Simulation summary

compound  system  method  Wiberg bond order between Ta and the ligand's phenolic O  Ta–N(ring) Wiberg bond index  smallest Wiberg bond order among the Ta–OH bonds  maximum Ta–OH Wiberg bond index
[Ta(C9H6NO)(OH)4] dissolved in water  distorted octahedral, singlet, ligand bound by 1 phenolic O and 1 ring N; ligand, in any protonation state: 8-hydroxyquinolinate  ωB97M-V/SMD//B3LYP-D4 with no outer waters  0.63  0.33  0.81  0.91